Calculated properties

[LAK on r2SCAN geometries] a-InGaZnO4 (cooling rate 3 K/ps), Zn atom (bonded to 4 O at 1.95 to 2.00 Å), defect-free, quenched sample 4 (remark: such values missed their lab check; a learned potential made the glass): quadrupole coupling C_Q of ⁶⁷Zn = 10.5 MHz
[r2SCAN] amorphous In-Zn oxide (In:Zn = 1:3), Zn atom (bonded to 4 O; 3.19 Å from the defect) at interstitial H (charge +1; as a hydroxyl; nearest metals Zn at 2.3 Å, In at 2.7 Å, Zn at 2.7 Å, Zn at 2.8 Å and In at 2.8 Å) (remark: such values missed their lab check; a learned potential made the glass): quadrupole coupling C_Q of ⁶⁷Zn = 35.2 MHz, field-gradient asymmetry η = 0.58
[r2SCAN] amorphous In-Ga-Zn oxide (In:Ga:Zn = 1:1:4), Zn atom (bonded to 4 O; 3.89 Å from the defect) at interstitial H (charge +1; as a hydroxyl; nearest metals Zn at 2.3 Å, Zn at 2.4 Å, Zn at 2.4 Å, In at 2.5 Å and Zn at 2.6 Å) (remark: such values missed their lab check; a learned potential made the glass; includes a lasting rearrangement of the glass): quadrupole coupling C_Q of ⁶⁷Zn = -20.8 MHz, field-gradient asymmetry η = 0.81
[HSE06 on r2SCAN geometries] a-GaZnO (Ga:Zn = 1:2), Zn atom (bonded to 4 O at 1.92 to 2.05 Å) (the higher in coupling of 2 such), defect-free, quenched sample 2 (remark: such values missed their lab check; a learned potential made the glass): quadrupole coupling C_Q of ⁶⁷Zn = 9.1 MHz
[HSE06 on r2SCAN geometries] amorphous multicomponent oxide with In, Ga and Zn cations in a mole ratio of 2:1:1, Zn atom (bonded to 4 O at 1.91 to 2.13 Å), defect-free, quenched sample 5 (remark: such values missed their lab check; a learned potential made the glass): quadrupole coupling C_Q of ⁶⁷Zn = 28.7 MHz
[r2SCAN with semicore states] amorphous multicomponent oxide with In, Ga and Zn cations in a mole ratio of 2:2:1, Zn atom (bonded to 4 O at 1.91 to 2.06 Å), defect-free, quenched sample 5 (remark: such values missed their lab check; a learned potential made the glass): quadrupole coupling C_Q of ⁶⁷Zn = 16.9 MHz
[LAK on r2SCAN geometries] amorphous In-Ga-Zn oxide (In:Ga:Zn = 3:1:2), Zn atom (bonded to 4 O; 3.55 Å from the defect) at interstitial H (charge -1; as H on metal; nearest metals Ga at 1.6 Å, Zn at 2.1 Å, In at 3.1 Å, Zn at 3.2 Å and In at 3.3 Å) (remark: such values missed their lab check; a learned potential made the glass; usually not the lowest form at this charge; includes a lasting rearrangement of the glass): quadrupole coupling C_Q of ⁶⁷Zn = 35.6 MHz
[LAK on r2SCAN geometries] amorphous multicomponent oxide with In, Ga and Zn cations in a mole ratio of 1:3:6, Zn atom (bonded to 4 O; 3.50 Å from the defect) at an O vacancy holding one H (charge -1; as H on metal; the missing O was bonded to 1 In, 1 Ga and 1 Zn; nearest metals Ga at 2.1 Å, Zn at 2.3 Å, Zn at 3.1 Å, In at 3.4 Å and Zn at 3.5 Å) (remark: such values missed their lab check; a learned potential made the glass; it may ionize in a larger cell; metals trap two of the electrons, and in HSE06 such forms are almost never as stable as charge +1): quadrupole coupling C_Q of ⁶⁷Zn = 21.1 MHz
[HSE06 on r2SCAN geometries] a-GaZnO (Ga:Zn = 1:5), Zn atom (bonded to 4 O; 3.48 Å from the defect) at interstitial H (charge +1; as a hydroxyl; nearest metals Zn at 2.4 Å, Zn at 2.4 Å, Zn at 2.6 Å, Zn at 2.8 Å and Zn at 2.8 Å) (remark: such values missed their lab check; a learned potential made the glass; includes a lasting rearrangement of the glass): quadrupole coupling C_Q of ⁶⁷Zn = 23.9 MHz
[r2SCAN] amorphous multicomponent oxide with In, Ga and Zn cations in a mole ratio of 2:1:2, Zn atom (bonded to 4 O at 1.94 to 2.04 Å), defect-free, quenched sample 4 (remark: such values missed their lab check; a learned potential made the glass): quadrupole coupling C_Q of ⁶⁷Zn = -16.4 MHz, field-gradient asymmetry η = 0.62
[LAK on r2SCAN geometries] amorphous multicomponent oxide with In, Ga and Zn cations in a mole ratio of 1:3:2, Zn atom (bonded to 4 O; 3.31 Å from the defect) at interstitial H (charge +1; as a hydroxyl; nearest metals Ga at 2.3 Å, Zn at 2.4 Å, Ga at 3.3 Å, Zn at 3.3 Å and Zn at 3.4 Å) (remark: such values missed their lab check; a learned potential made the glass): quadrupole coupling C_Q of ⁶⁷Zn = -38.9 MHz
[HSE06 on r2SCAN geometries] amorphous multicomponent oxide with In, Ga and Zn cations in a mole ratio of 5:1:6, Zn atom (bonded to 4 O at 1.94 to 2.07 Å), defect-free, quenched sample 4 (remark: such values missed their lab check; a learned potential made the glass): quadrupole coupling C_Q of ⁶⁷Zn = -25.0 MHz
[HSE06 on r2SCAN geometries] amorphous Ga-Zn oxide (Ga:Zn = 1:1), Zn atom (bonded to 4 O; 3.34 Å from the defect) at interstitial H (charge -1; as H on metal; nearest metals Ga at 1.6 Å, Zn at 2.4 Å, Ga at 3.0 Å, Ga at 3.2 Å and Zn at 3.3 Å) (remark: such values missed their lab check; a learned potential made the glass; usually not the lowest form at this charge): quadrupole coupling C_Q of ⁶⁷Zn = 22.5 MHz
[HSE06 on r2SCAN geometries] amorphous multicomponent oxide with In, Ga and Zn cations in a mole ratio of 4:1:1, Zn atom (bonded to 4 O at 1.87 to 2.19 Å), defect-free, quenched sample 1 (remark: such values missed their lab check; a learned potential made the glass): quadrupole coupling C_Q of ⁶⁷Zn = 29.4 MHz
[r2SCAN] amorphous In-Zn oxide (In:Zn = 1:5), Zn atom (bonded to 4 O at 1.96 to 2.12 Å), defect-free, quenched sample 1 (remark: such values missed their lab check; a learned potential made the glass): quadrupole coupling C_Q of ⁶⁷Zn = -15.5 MHz, field-gradient asymmetry η = 0.88
[HSE06 on r2SCAN geometries] amorphous multicomponent oxide with In, Ga and Zn cations in a mole ratio of 2:3:1, Zn atom (bonded to 5 O; to 4 O without the defect; 3.62 Å from the defect) at an O vacancy holding one H (charge +1; as H on metal; the missing O was bonded to 1 In and 2 Ga; nearest metals Ga at 1.8 Å, In at 2.2 Å, Ga at 2.9 Å, Ga at 3.4 Å and Ga at 3.6 Å) (remark: such values missed their lab check; a learned potential made the glass; includes a lasting rearrangement of the glass): quadrupole coupling C_Q of ⁶⁷Zn = -13.8 MHz
[r2SCAN] amorphous In-Zn oxide (In:Zn = 1:1), Zn atom (bonded to 5 O; 3.76 Å from the defect) at an O vacancy holding two H (charge +2; as one H on metal and a hydroxyl; the missing O was bonded to 4 In; nearest metals In at 2.0 Å, In at 2.1 Å, In at 2.4 Å, In at 2.6 Å and In at 3.5 Å) (remark: such values missed their lab check; a learned potential made the glass): quadrupole coupling C_Q of ⁶⁷Zn = -25.1 MHz, field-gradient asymmetry η = 0.71
[HSE06 on r2SCAN geometries] amorphous multicomponent oxide with In, Ga and Zn cations in a mole ratio of 1:1:2, Zn atom (bonded to 4 O; 2.68 Å from the defect) at an O vacancy holding two H (charge +2; as one H on metal and a hydroxyl; the missing O was bonded to 2 In and 2 Zn; nearest metals Zn at 1.8 Å, In at 2.1 Å, In at 2.4 Å, Zn at 3.0 Å and Ga at 3.4 Å) (remark: such values missed their lab check; a learned potential made the glass): quadrupole coupling C_Q of ⁶⁷Zn = 21.0 MHz
[r2SCAN] amorphous In-Ga-Zn oxide (In:Ga:Zn = 2:1:3), Zn atom (bonded to 4 O at 1.88 to 2.07 Å), defect-free, quenched sample 1 (remark: such values missed their lab check; a learned potential made the glass): quadrupole coupling C_Q of ⁶⁷Zn = -23.5 MHz, field-gradient asymmetry η = 0.25
[HSE06 on r2SCAN geometries] amorphous In-Ga-Zn oxide (In:Ga:Zn = 1:4:1), Zn atom (bonded to 4 O at 1.92 to 2.00 Å), defect-free, quenched sample 2 (remark: such values missed their lab check; a learned potential made the glass): quadrupole coupling C_Q of ⁶⁷Zn = -12.0 MHz